Computed values

- amorphous In-Ga-Zn oxide (In:Ga:Zn = 3:2:1), Ga atom (bonded to 4 O; 2.57 Å from the defect) at interstitial H (charge +1; as a hydroxyl; nearest metals Ga at 2.4 Å, Ga at 2.6 Å, Ga at 2.6 Å, In at 2.6 Å and In at 2.9 Å): LAK on r2SCAN geometries (remark: such values missed their lab check; a learned potential made the glass) ⁷¹Ga quadrupolar coupling constant C_Q -20.4 MHz
- amorphous oxide of Ga and Zn in the atomic ratio 5:1, Ga atom (bonded to 5 O; 3.91 Å from the defect) at an O vacancy with one H 2.4 Å away (charge -1; as H on metal; the missing O was bonded to 2 Ga and 1 Zn; the metals nearest to the vacant site are Ga at 1.5 Å, Zn at 1.7 Å, Ga at 2.1 Å, Ga at 2.6 Å and Ga at 2.9 Å): LAK on r2SCAN geometries (remark: such values missed their lab check; a learned potential made the glass; metals trap two of the electrons) ⁷¹Ga quadrupolar coupling constant C_Q 20.0 MHz
- amorphous Ga-Zn oxide (Ga:Zn = 2:1), Ga atom (neighbours O at 1.84, 1.85 and 1.88 Å; H at 1.54 Å; nearest metal Zn at 3.11 Å; 1.54 Å from the defect) at interstitial H (charge -1; as H on metal; nearest metals Ga at 1.5 Å, Ga at 2.6 Å, Ga at 2.8 Å, Ga at 3.1 Å and Zn at 3.1 Å): LAK on r2SCAN geometries (remark: such values missed their lab check; a learned potential made the glass; usually not the lowest form at this charge; includes a lasting rearrangement of the glass) ⁷¹Ga quadrupolar coupling constant C_Q -22.1 MHz, ηQ 0.20
- amorphous In-Ga-Zn oxide (In:Ga:Zn = 1:4:1), Ga atom (bonded to 4 O; 2.93 Å from the defect) at an O vacancy holding two H (charge +2; as one H on metal and a hydroxyl; the missing O was bonded to 2 Ga and 1 Zn; nearest metals Ga at 1.9 Å, Ga at 2.2 Å, Zn at 2.6 Å, Ga at 3.0 Å and Ga at 3.6 Å): LAK on r2SCAN geometries (remark: such values missed their lab check; a learned potential made the glass) ⁷¹Ga quadrupolar coupling constant C_Q 20.7 MHz
- amorphous In-Ga-Zn oxide (In:Ga:Zn = 1:2:1), Ga atom (bonded to 5 O; 3.54 Å from the defect) at interstitial H (charge -1; as a hydroxyl; nearest metals Zn at 2.3 Å, Zn at 2.4 Å, Ga at 2.6 Å, Zn at 2.8 Å and Ga at 3.1 Å): r2SCAN (remark: such values missed their lab check; a learned potential made the glass; metals trap two of the electrons, and in HSE06 such forms are almost never as stable as charge +1) ⁷¹Ga quadrupolar coupling constant C_Q 19.6 MHz, ηQ 0.50
- amorphous oxide of In and Ga in the atomic ratio 1:2, Ga atom (bonded to 4 O at 1.79 to 1.92 Å), quenched, defect-free, sample ID 7: r2SCAN with semicore states (remark: such values missed their lab check; a learned potential made the glass) ⁷¹Ga quadrupolar coupling constant C_Q 33.0 MHz
- amorphous oxide of Ga and Zn in the atomic ratio 1:2, Ga atom (neighbours O at 1.86, 1.89, 2.07 and 2.10 Å; H at 1.67 Å; nearest metal Zn at 2.83 Å; 1.67 Å from the defect) at an O vacancy holding one H (charge +1; as H on metal; the missing O was bonded to 1 Ga and 3 Zn; nearest metals Ga at 1.9 Å, Zn at 2.0 Å, Zn at 2.5 Å, Zn at 2.6 Å and Zn at 3.5 Å): r2SCAN (remark: such values missed their lab check; a learned potential made the glass) ⁷¹Ga quadrupolar coupling constant C_Q 13.2 MHz, ηQ 0.82
- amorphous In-Ga-Zn oxide (In:Ga:Zn = 1:1:2), Ga atom (bonded to 4 O at 1.82 to 1.94 Å), defect-free, quenched sample 7: r2SCAN with semicore states (remark: such values missed their lab check; a learned potential made the glass) ⁷¹Ga quadrupolar coupling constant C_Q 22.7 MHz
- amorphous In-Ga oxide (In:Ga = 2:1), Ga atom (bonded to 5 O at 1.86 to 2.01 Å), defect-free, quenched sample 8: LAK on r2SCAN geometries (remark: such values missed their lab check; a learned potential made the glass) ⁷¹Ga quadrupolar coupling constant C_Q -9.5 MHz
- amorphous oxide of In and Ga in the atomic ratio 1:5, Ga atom (bonded to 4 O; 3.75 Å from the defect) at an O vacancy with one H 2.9 Å away (charge -1; as H on metal; the missing O was bonded to 4 Ga; the metals nearest to the vacant site are Ga at 1.4 Å, Ga at 1.5 Å, Ga at 2.4 Å, Ga at 3.5 Å and Ga at 3.8 Å): r2SCAN (remark: such values missed their lab check; a learned potential made the glass; metals trap two of the electrons, and in HSE06 such forms are almost never as stable as charge +1) ⁷¹Ga quadrupolar coupling constant C_Q 32.0 MHz, ηQ 0.39
- amorphous In-Ga oxide (In:Ga = 1:1), Ga atom (bonded to 5 O; 2.72 Å from the defect) at interstitial H (charge -1; as a hydroxyl; nearest metals Ga at 2.3 Å, Ga at 2.6 Å, In at 2.6 Å, Ga at 2.7 Å and In at 2.7 Å): HSE06 on r2SCAN geometries (remark: such values missed their lab check; a learned potential made the glass; metals trap two of the electrons, and in HSE06 such forms are almost never as stable as charge +1; includes a lasting rearrangement of the glass) ⁷¹Ga quadrupolar coupling constant C_Q 9.5 MHz
- amorphous In-Ga-Zn oxide (In:Ga:Zn = 2:3:1), Ga atom (bonded to 5 O at 1.87 to 2.12 Å), defect-free, quenched sample 4: LAK on r2SCAN geometries (remark: such values missed their lab check; a learned potential made the glass) ⁷¹Ga quadrupolar coupling constant C_Q 12.5 MHz
- am-Ga2O3, Ga atom (bonded to 5 O; to 4 O without the defect; 3.72 Å from the defect) at an O vacancy holding one H (charge +1; as H on metal; the missing O was bonded to 3 Ga; nearest metals Ga at 1.7 Å, Ga at 2.1 Å, Ga at 2.3 Å, Ga at 3.3 Å and Ga at 3.3 Å): r2SCAN (remark: such values missed their lab check; a learned potential made the glass) ⁷¹Ga quadrupolar coupling constant C_Q -17.9 MHz, ηQ 0.19
- amorphous oxide of Ga and Zn in the atomic ratio 1:1, Ga atom (bonded to 5 O; 3.97 Å from the defect) at an O vacancy holding two H (charge +2; as one H on metal and a hydroxyl; the missing O was bonded to 2 Ga and 1 Zn; nearest metals Ga at 1.5 Å, Zn at 2.4 Å, Ga at 2.5 Å, Zn at 3.1 Å and Zn at 3.3 Å): HSE06 on r2SCAN geometries (remark: such values missed their lab check; a learned potential made the glass) ⁷¹Ga quadrupolar coupling constant C_Q 22.6 MHz
- amorphous oxide of In and Ga in the atomic ratio 3:1, Ga atom (bonded to 4 O; 2.99 Å from the defect) at an O vacancy (charge 0; the missing O was bonded to 3 In; nearest metals In at 1.6 Å, In at 2.2 Å, In at 2.6 Å, In at 2.8 Å and Ga at 3.0 Å): LAK on r2SCAN geometries (remark: such values missed their lab check; a learned potential made the glass) ⁷¹Ga quadrupolar coupling constant C_Q 7.9 MHz
- amorphous oxide of Ga and Zn in the atomic ratio 1:5, Ga atom (bonded to 4 O; 3.65 Å from the defect) at interstitial H (charge -1; as H on metal; nearest metals Zn at 1.6 Å, Zn at 1.8 Å, Zn at 3.1 Å, Zn at 3.2 Å and Ga at 3.3 Å): HSE06 on r2SCAN geometries (remark: such values missed their lab check; a learned potential made the glass; usually not the lowest form at this charge) ⁷¹Ga quadrupolar coupling constant C_Q 11.7 MHz